Simulation summary

We ran HSE06 on a Ge dangling bond (backed by two Si and one Ge) with P in place of the Ge near the interface of SiO2 on relaxed Si0.5Ge0.5(001) (in the Si0.5Ge0.5, 0.9 Å away from interface 1) (remark: one site in one model; not checked against measurements) and found that its passivation reaction energy (negative if exothermic) exchanging atoms with black P and Ge (Fermi level at mid-gap of Si0.5Ge0.5) is -1.01 eV.